Calculated properties

| Formula | Space group | Method | Result |
|---|---|---|---|
| Ac2O2Se | P-3m1 | DFT (r2SCAN) | electron DOS mass mde 0.42 mₑ; effective density of states for electrons at T = 300 K 6.9e+18 cm⁻³; splitting between the lowest and second-lowest conduction bands 1.85 eV; valence-band hole effective mass 1.4 mₑ; valence-band density-of-states effective mass 2.9 mₑ; 300 K effective density of valence-band states NV 1.2e+20 cm⁻³ |
| CaTmAgTe3 | P21/m | r2SCAN+rVV10 shifted to the HSE06 gap | static refractive index n(0) 2.90; high-frequency dielectric constant ε∞ 8.41; real refractive index (589 nm) 3.34; long-wavelength refractive-index anisotropy 0.065; birefringence at a wavelength of 589 nm 0.185; direct absorption onset at α = 1 μm⁻¹ 1.78 eV |
| hexagonal SnNbTe2 | P-6m2, No. 187 | r2SCAN+rVV10 | mean atomic volume 28.1 A^3/atom |
| rhombohedral Sc4NiZn2Ga | R-3m, No. 166 | DFT (r2SCAN) | wavelength at the reflectance minimum 500 nm; reflectivity at the bottom of the spectral dip 43 % |